Calculated properties

Compound & Space group & Case & Functional & Remark & Result \\
\hline
hexagonal MnCrIr$_{6}$ & P-6m2, no. 187 & - & SCAN+rVV10 & - & formation energy per atom -0.25 eV per atom \\
trigonal TiVInC & P-3m1, no. 164 & Sn substituting for In (Sn$_\text{In}$), sublattice concentration 1/8 & LDA & - & density of electronic states g(E) within roughly 0.4 eV on either side of the Fermi level 0.559 states/eV per atom \\
tetragonal Ag$_{2}$Al(110) surface & P4/nmm, no. 129 & film thickness 8.1 Å & AM05 & - & work function 4.08 eV \\
hexagonal HfZr$_{2}$(10-10) surface & P6/mmm, no. 191 & film thickness 8.6 Å & BLYP & - & density of electronic states g(E) within roughly 0.2 eV on either side of the Fermi level 1.413 states/eV per atom \\
orthorhombic BaCu$_{2}$HfSe$_{4}$ & I222, no. 23 & - & LDA & - & computed energy gap 1.26 eV \\
hexagonal Pt$_{3}$In$_{2}$ & P6$_{3}$/mmc, no. 194 & - & SOGGA & doubtful & density of electronic states g(E) within roughly 0.4 eV on either side of the Fermi level 0.228 states/eV per atom \\
monoclinic Cs$_{2}$PbSn$_{2}$Te$_{4}$(010) surface & C2/m, no. 12 & film thickness 4.4 Å & GGA-PBEsol & - & surface formation energy 0.25 J m-2 \\
monoclinic LaCuS$_{2}$ & P2$_{1}$/c, no. 14 & Te substituting for S (TeS) (3-fold site), sublattice concentration 1/16 & GGA-PBEsol & - & ΔE$_{sub}$ 1.12 eV \\
ScGe & Pnma & (001) surface, 5.4 Å film & MVS & - & density of electronic states g(E) within roughly 0.2 eV on either side of the Fermi level 0.824 states/eV per atom \\
CaAu2GaAl & - & (100) film, about 8 Å thick, with In for the outermost Al & HSE & - & computed energy gap 0.00 eV \\
orthorhombic CsAlH$_{2}$(100) surface & Cmcm, no. 63 & film thickness 11.9 Å & N12-SX & - & ionization potential 2.27 eV \\
orthorhombic Fe$_{3}$Ni$_{2}$(001) surface & Pmna, no. 53 & film thickness 11.3 Å & BEEF-vdW & - & work function 4.75 eV \\
orthorhombic ordered In$_{0.5}$Ga$_{0.5}$As(010) surface & Pmc2$_{1}$, no. 26 & film thickness 14.4 Å & r²SCAN & - & CBM depth below vacuum 4.12 eV \\
rhombohedral ordered Ba$_{0.5}$Sr$_{0.5}$Te & R-3m, no. 166 & neutral Cu interstitial (Cu$_\text{i}$), supercell size: 28 atoms, reference: pure elements & r2SCAN+rVV10 & doubtful & energy of formation 1.71 eV \\
zeta′-Au$_{5}$Sn(10-10) surface & - & film thickness 4.4 Å & GGA-PBEsol & - & work function 4.89 eV \\
cubic HfRhPdSn(110) surface & F-43m, no. 216 & film thickness 4.6 Å & r²SCAN & - & work function 4.09 eV \\
trigonal La$_{2}$GeBr$_{2}$ & P-3m1, no. 164 & neutral Br antisite on the La site (BrLa), supercell size: 35 atoms, reference: pure elements & LDA & doubtful: it includes the strain energy of another functional's geometry & energy of formation 2.37 eV \\
cubic Co$_{3}$Sn$_{7}$ & Im-3m, no. 229 & neutral missing Sn atom (VSn) (4-fold site), Co-rich environment, 40 atoms per supercell & LDA & doubtful: it includes the strain energy of another functional's geometry & energy of formation 1.21 eV \\
tetragonal SrPtZn & P4/nmm, no. 129 & - & vdW-DF-cx & - & density of electronic states g(E) within roughly 0.2 eV on either side of the Fermi level 0.334 states/eV per atom \\
tetragonal Zr$_{2}$Ru$_{3}$In & P4/mmm, no. 123 & neutral In antisite on the Ru site (InRu) (next to 4 In, 6 Ru and 4 Zr), supercell of 24 atoms & r²SCAN & - & density of electronic states g(E) within roughly 0.4 eV on either side of the Fermi level 0.300 states/eV per atom \\
D019 Fe3Sn & P63/mmc & Cd substituting for Fe, 1 in 18 & r2SCAN+rVV10 & - & density of electronic states g(E) within roughly 0.4 eV on either side of the Fermi level 0.535 states/eV per atom; spin polarization P close to the Fermi level -34.05 %; cell spin magnetic moment 45.51 μ_B; maximum spin magnetic moment on a single atom 2.829 μ_B \\
magnesium aluminum oxide spinel & - & Pb substituting for Mg (PbMg), sublattice concentration 1/8 & r²SCAN & doubtful: two programs disagree under PBEsol & ΔE$_{sub}$ 6.70 eV \\
monoclinic Au$_{7}$AgIn$_{2}$Sn$_{2}$ & C2/m, no. 12 & Al substituting for Sn (AlSn), sublattice concentration 1/4 & PET-OMat-S (machine-learned potential) & - & ΔE$_{sub}$ 0.20 eV \\
monoclinic PbCd$_{5}$S$_{3}$Te$_{3}$ & Cm, no. 8 & - & HSE & - & computed width of the largest electronic gap close to E$_{F}$ 1.707 eV; computed HOMO-LUMO gap 1.707 eV \\